DFT results

Within r²SCAN+rVV10, CsCeMnTe3 (space group Cmcm) is found to have a largest spin moment within a sphere of 4.30 μB and a best other order less best altermagnet of -8.9 meV per magnetic atom.
PtGeAs (space group Pbca) was studied in DFT (r2SCAN), where its electrons per atom (filled shells, Pt 5d) equals 8.8, its band centre from the valence band top (filled shells, Pt 5d) equals -4.31 eV, its electrons per atom (filled shells, Ge 4s) equals 1.5, its band centre from the valence band top (filled shells, Ge 4s) equals -8.70 eV, its electrons per atom (filled shells, Ge 4p) equals 2.5 and its band centre from the valence band top (filled shells, Ge 4p) equals -3.98 eV.
Within DFT (r2SCAN), Ni6GeS2 (space group I4mm) is found to have a states at the Fermi level of 0.49 per eV per atom.
Within DFT (r2SCAN), La6CoGe2S14 (space group P3) is found to have a band centre from the valence band top (filled shells, Ge 4s) of -10.18 eV, an electrons per atom (filled shells, Ge 4p) of 2.2, an electrons per atom (filled shells, S 3p) of 4.7 and a band centre from the valence band top (filled shells, S 3p) of -2.23 eV.